formula & symmetry & method & average volume per atom [Å³/atom] \\
\hline
Pd8GaSi2 & C2/m & DFT-r2SCAN & 14.6 \\
Ba2CoBr6 & P21/c & r2SCAN+U+rVV10 & 31.2 \\
Sr$_2$Ca$_3$LaTe$_6$ & #12 & r2SCAN+rVV10 & 33.7 \\
NbRuTe$_4$ & #31 & r2SCAN+rVV10 & 25.9 \\
NaB$_{12}$CP & #46 & DFT-r2SCAN & 8.1 \\
Ca$_2$Fe$_3$B$_5$ & #5 & DFT-r2SCAN & 12.1 \\
Zr$_2$NiRh & #38 & DFT-r2SCAN & 17.4 \\
BaIrIn$_5$ & #123 & DFT-r2SCAN & 25.9 \\
InGaF$_4$ & #15 & DFT-r2SCAN & 14.2 \\
Y$_3$Cu$_2$Ga$_9$ & #71 & DFT-r2SCAN & 17.8 \\
Y$_2$CuAu$_3$Al$_4$ & #115 & DFT-r2SCAN & 18.9 \\
CsCu$_2$SnCl$_8$ & #2 & r2SCAN+rVV10 & 25.6 \\
CaAgIn & #62 & DFT-r2SCAN & 24.6 \\
NiV$_2$S$_4$ & #227 & DFT-r2SCAN & 16.7 \\
Sc$_5$CoBi$_2$ & #55 & DFT-r2SCAN & 22.9 \\
K$_2$SrMnBr$_6$ & #14 & r2SCAN+U+rVV10 & 31.9 \\